Formula & Symmetry & Case & Method & Remark & Electron affinity χ [eV] & experimental value \\
\hline
BaLa$_{2}$FeS$_{5}$(1 0 2) & I4/mcm, tetragonal & La termination above S, from the bulk band edges & DFT-r2SCAN & - & 3.6 & - \\
Mg$_{2}$Ga$_{2}$SeS$_{4}$(0001) & P$\bar{3}$m1, trigonal & S termination above Ga, from the bulk band edges & r2SCAN+rVV10 & - & 4.2 & - \\
Zr(AsO4)F & C2/m & (010) surface, ending in O over ZrAsO2F, from the bulk band edges & DFT-r2SCAN & - & 4.0 & - \\
Cd2SiO4 & Fddd & (001) surface, ending in 2 O over Cd2Si, from the bulk band edges & DFT-r2SCAN & - & 4.9 & - \\
α-trigermanium tetranitride(0001) & - & 3 N termination above 3 Ge, from the bulk band edges & DFT-HSE06 & - & 3.6 & - \\
MnGe$_{2}$F$_{6}$(0 1 1) & P2$_{1}$/c, monoclinic & a half layer of F termination above Ge, a half layer of F and GeF, from the bulk band edges & DFT-HSE06 & - & 2.1 & - \\
PtSnTe(1 1 0) & P2$_{1}$3, cubic & 2 Te termination above Pt$_{2}$SnTe, from the bulk band edges & DFT-HSE06 & - & 5.1 & - \\
Ca$_{2}$Fe$_{7}$O$_{11}$(1 1 0) & C2/m, monoclinic & Ca termination above FeO, from the bulk band edges & DFT-HSE06 & - & 2.3 & - \\
praseodymium oxyselenide(0001) & P$\bar{3}$m1, trigonal & O termination above Pr, from the bulk band edges & DFT-r2SCAN & 4f levels left out & 2.1 & - \\
Cu$_{2}$GaBS$_{4}$(1 1 0) & I$\bar{4}$, tetragonal & S termination above CuGa, from the bulk band edges & DFT-HSE06 & - & 3.0 & - \\
orthorhombic LiNO3·3H2O(110) surface & Cmcm, orthorhombic & terminated by half a layer of Li, with 2 O beneath, from the bulk band edges & DFT-HSE06 & - & 3.0 & - \\
Sr$_{2}$PdIrO$_{6}$(1 0 0) & C2/m, monoclinic & Sr termination above O, from the bulk band edges & DFT-r2SCAN & - & 2.2 & - \\
YAlS3 & Pnma & (100) surface, ending in 2 S over Y, from the bulk band edges & DFT-HSE06 & - & 3.5 & - \\
Bi$_{3}$GaS$_{6}$(1 1 0) & Cmc2$_{1}$, orthorhombic & S termination above Bi, S and S, from the bulk band edges & r2SCAN+rVV10 & - & 4.4 & - \\
Cu2SiO3 & Imm2 & (051) surface, ending in CuO over half a plane of O and Si, from the bulk band edges & DFT-r2SCAN & - & 4.9 & - \\
CaMg2As2 & P-3m1 & (10-12) surface, ending in half a plane of Ca over Mg, from the bulk band edges & DFT-HSE06 & - & 1.8 & - \\
Zn$_{2}$GaPN$_{4}$(0 0 1) & I$\bar{4}$, tetragonal & a half layer of N termination above ZnGa, from the bulk band edges & DFT-HSE06 & - & 2.2 & - \\
CdIn2SiAs4 & I-42m & (110) surface, ending in CdSiAs2 over As, from the bulk band edges & DFT-HSE06 & - & 4.5 & - \\
Cu$_{2}$ZnSiTe$_{2}$S$_{2}$(0 0 1) & C2, monoclinic & a half layer of Zn termination above Te, from the bulk band edges & DFT-r2SCAN & - & 3.9 & - \\
Cs2PaF7 & C2/c & (001) surface, ending in F over F and Cs, from the bulk band edges & DFT-r2SCAN & - & 3.6 & - \\
Ag$_{2}$HgGeTe$_{2}$Se$_{2}$(1 1 0) & C2, monoclinic & a half layer of Hg termination above Se, from the bulk band edges & r2SCAN+rVV10 & - & 4.8 & - \\
Ga2Ge2O7 & C2/m & (010) surface, ending in Ga over 2 O, from the bulk band edges & DFT-HSE06 & - & 5.0 & - \\
Al7BN8 & Cm & (001) surface, ending in N over Al2N, from the bulk band edges & DFT-r2SCAN & - & 1.5 & - \\
Ba3MnNb2O9 & P-3m1 & (01-12) surface, ending in half a plane of O over BaNbO, from the bulk band edges & r2SCAN+U & - & 2.4 & - \\
ordered Mg$_{0.25}$Cd$_{0.75}$S(2 1 0) & P$\bar{4}$3m, cubic & a half layer of Cd termination above a half layer of S, Mg (out of MgCd) and 2 S, from the bulk band edges & DFT-HSE06 & - & 3.7 & - \\
15R-zinc monosulfide(10$\bar{1}$4) & - & Zn termination above Zn and S, from the bulk band edges & DFT-r2SCAN & - & 3.0 & ZnS (cubic, F-43m): electron affinity = 3.9 eV (298 K) \\
YAgSn$_{2}$S$_{4}$(1 0 0) & P2/m, monoclinic & a half layer of YSn termination above 2 S, from the bulk band edges & DFT-HSE06 & - & 3.2 & - \\
Sr$_{3}$Cu$_{2}$O$_{5}$(1 1 2) & Immm, orthorhombic & SrO termination above SrO, from the bulk band edges & DFT-r2SCAN & - & 2.6 & - \\
Ag$_{2}$Ga$_{2}$TeS$_{3}$(2 0 $\bar{1}$) & C2, monoclinic & Ag termination above S, from the bulk band edges & DFT-r2SCAN & - & 4.3 & - \\
AgSiTeO$_{6}$(1 1 0) & C2/c, monoclinic & Si termination above 2 O (out of TeO$_{2}$), O, O, Te (out of TeO$_{2}$) and Ag$_{2}$O$_{4}$, from the bulk band edges & DFT-HSE06 & - & 5.1 & - \\
beta-silver vanadium trioxide(1 0 0) & Cm, monoclinic & a half layer of Ag termination above O, from the bulk band edges & DFT-r2SCAN & - & 5.0 & - \\
MgB2C2 & Cmce & (001) surface, ending in half a plane of Mg over BC3, B6C2 and BC3, from the bulk band edges & DFT-r2SCAN & - & 2.5 & - \\